DFT results

the reaction CH3NCH2* → CH2NCH2* + H* on Si-terminated NiSi2(111) was studied in optB88-vdW//rev-vdW-DF2 (remark: the same calculation in rev-vdW-DF2 missed its lab check), where its activation barrier relative to the adsorbed reactant equals 0.81 eV and its apparent activation barrier, referenced to the gas-phase reactant equals -0.60 eV.
a shorted capacitor of tetragonal (P4mm) PbTiO3 (001) between Ir-ended IrAl(001) electrodes (16 cation planes thick, ending in TiO2 below and PbO above, CsCl-type IrAl strained to fit the film, abrupt single-domain model, polarized toward the top interface, at the interface that the polarization points away from) was studied in r2SCAN+rVV10 (remark: not checked against measurements; the electrode is strained by up to 8.3%), where its interlayer spacing between the last cation layer of the film and the first electrode layer equals 2.37 Å, its Δz_buckling (first electrode layer) equals 0.00 Å, its Bader charge per unit area of the electrode half nearer the interface equals 2.16 e/nm², its average Bader charge per O atom in the film's outermost O layer equals -1.12 e and its maximum height of the film's O atoms above its outermost cation plane equals 0.32 Å.
Within B2GP-PLYP-D3(BJ)//ωB97X-D3(BJ), the gas-phase dissociative ionization e⁻ + AuMe(PF3) → Au(PF3)⁺ + CH3 + 2 e⁻ (remark: not checked against measurements) is found to have a thermodynamic energy threshold E_thr at 0 K of 10.58 eV.
Within r2SCAN meta-GGA, Ni on Al's site in Al3Nb in I4/mmm (the 2b Al site, D022 structure) (remark: not checked against measurements; it's magnetic in only some functionals) is found to have a ΔE_f relative to the most stable Ni site (Al-rich limit set by E_f = 0 for a native defect) of 2.53 eV, a ΔE_f relative to the most stable Ni site (Nb-rich limit set by E_f = 0 for a native defect) of 0.59 eV and a formation energy relative to the most stable Ni site, at the midpoint of the chemical potential range of 0.59 eV.
Within PW6B95-D3(BJ)//ωB97X-D3(BJ), the reactant complex of the gas-phase ligand exchange IrCl(CO)3 + AlH3 → IrH(CO)3 + AlH2Cl (singlet) (remark: not checked against measurements) is found to have a H_rel (298 K, separated reactants as zero) of -49.0 kJ mol⁻¹.
Within LAK on r2SCAN geometries, an O atom (bonded to 2 In and 1 Ga; 3.86 Å from the defect) at interstitial H (charge -1; as H on metal; nearest metals Zn at 1.6 Å, In at 2.0 Å, Zn at 3.2 Å, Zn at 3.3 Å and In at 3.7 Å) in low-density amorphous structure of InGaZnO4 at 5.53 grams per cubic centimetre (remark: such values missed their lab check; a learned potential made the glass; usually not the lowest form at this charge) is found to have a C_Q (e²qQ/h) of ¹⁷O of 2.96 MHz.
a rearranged form of amorphous Si3N4 with NH2 and NH, after adsorbing 0.9 HF per nm² (1.16 nm² cell) was studied in r2SCAN+rVV10 (remark: a rebuilt layer, which a real surface needn't reach; from a provisional projection; one patch of a glass that a learned potential made), where its average H–N ICOHP of added H bonded to 1 N equals -9.53 eV and its mean hydrogen–nitrogen bond order (ICOBI) for added hydrogen bound to 1 N equals 0.79.
Within r2SCAN meta-GGA, the vacancy left by removing one Rh atom from the Al/Rh-terminated (110) surface of CsCl-type RhAl (ideal bulk-truncated surface) (remark: not checked against measurements) is found to have a Vineyard hopping prefactor ν across [001] of 47 THz and an imaginary frequency at the top of the migration barrier across [001], given as a positive number of 2.1 THz.
CHCO on CH3C-precovered Rh(111) (6.0 CH3C/nm²) (lateral cell area: 1.01 nm²) was studied in rev-vdW-DF2 (remark: this method missed its lab check on clean surfaces), where its formation energy relative to CH4(g), H2O(g) and H2(g) equals 2.43 eV and its change in adsorption energy relative to the clean surface (positive = weaker binding) equals 0.00 eV.
isolated Pt atom on substrate-free 1T-HfS2 single layer with a cross-layer S vacancy pair on nearest-neighbour top and bottom sites (landing site, 46 atoms in the sheet supercell) was studied in HSE06+rVV10 on r2SCAN+rVV10 geometries, where its HOMO energy referenced to vacuum at the atom-bearing face equals -5.01 eV and its LUMO level, with the atom-side vacuum level as zero equals -4.69 eV.
rutile-structured TiO2 with 1 nitrogen substituted for oxygen and 1 interstitially incorporated hydrogen per 8 formula units (most stable of the configurations tested, unstressed, monoclinic Cm) was studied in r2SCAN+rVV10 (remark: not checked against measurements), where its average H–ligand bond length equals 1.029 Å, its shortest H–X bond (X = any bonded atom) equals 1.029 Å and its effective coordination number of H equals 1.
body-centered cubic Li was studied in r2SCAN + Boltzmann transport with electron-phonon scattering (remark: this method missed its lab check on Hall coefficients for a constant mean free path), where its ordinary low-field Hall coefficient R_H at 295 K (negative for electrons) equals -1.43 ×10⁻¹⁰ m³/C and its phonon-limited Hall mobility μ_H at 295 K equals 15 cm² V⁻¹ s⁻¹.
Within DFT (PBEsol), Pca2₁ ZrO2 with Gd on 12.5% and Ta on 12.5% of the cation sites (zero stress, single Zr24Gd4Ta4O64 SQS, single domain, axis 1 ∥ long axis, axis 3 ∥ P (fluorite reference)) (remark: not checked against measurements; uncertain, as one strain is very soft) is found to have a piezoelectric charge constant d33 of -3.6 pm/V, a piezoelectric charge constant d31 of -3.8 pm/V, a piezoelectric charge constant d32 of -2.5 pm/V, a piezoelectric charge constant d15 of -3.9 pm/V and a piezoelectric charge constant d24 of 10.9 pm/V.
An O atom (bonded to 3 In; 3.15 Å from the defect) at interstitial H (charge +1; as a hydroxyl; nearest metals In at 2.4 Å, In at 2.4 Å, In at 2.8 Å, In at 2.9 Å and In at 3.3 Å) in In2O3 in the amorphous phase was studied in r2SCAN meta-GGA (remark: such values missed their lab check; a learned potential made the glass), where its C_Q (e²qQ/h) of ¹⁷O equals 5.50 MHz and its electric-field-gradient (EFG) asymmetry η equals 0.34.
The (111) CTB in cubic Ag in Fm-3m, No. 225 (3% compressive strain normal to the plane, including the work done against the constant normal stress) was studied in r2SCAN meta-GGA (remark: not checked against measurements), where its fault energy per unit area equals 14.6 mJ/m².
delta-Ni3Sb (a < b setting) was studied in DFT (PBEsol) (remark: not checked against measurements), where its product of bulk resistivity and electron mean free path for current along a, with constant mean free path equals 6.80 ×10⁻¹⁶ Ω m², its resistivity–mean free path product for transport along b, constant-λ approximation equals 11.8 ×10⁻¹⁶ Ω m², its ρλ along the c axis at constant λ equals 8.87 ×10⁻¹⁶ Ω m² and its direction-averaged ρ₀λ product (constant mean free path approximation) equals 8.70 ×10⁻¹⁶ Ω m².